DFT results

crystal & case & functional & remark & log10[uptake rate on Mo(110) / uptake rate on HfO$_2$] at 250 °C & log10[uptake rate on Mo(110) / uptake rate on HfO$_2$] at 400 °C & log10[uptake rate on Mo(110) / uptake rate on HfO$_2$] at 550 °C \\
\hline
bare molybdenum(110) versus amorphous HfO$_2$, OH coverage 6.7 nm⁻² & initial uptake of MoO2Cl2 with no inhibitor, gas-phase precursor at a pressure of 10 Pa & transition-state theory on r2SCAN+rVV10 (no better than guessing on published processes) & this method missed its lab check on sticking probabilities; first steps on ideal surfaces, not a film's selectivity; one patch of a glass that a learned potential made; this approach missed its lab check on selectivity; uptake on Mo(110) may be too high & 0.0 & 0.0 & 0.0 \\